{"formula": "PbSnSSe", "sg": "P2/m", "xc": "PET-OMat-S (machine-learned potential)", "shear modulus (Hill average) [GPa]": 23.87, "Young's modulus (Hill average) [GPa]": 61.09, "Poisson's ratio (Hill average)": 0.280, "longitudinal speed of sound in a polycrystal [km/s]": 3.441, "transverse speed of sound in a polycrystal [km/s]": 1.903, "elastic Debye temperature [K]": 209.1}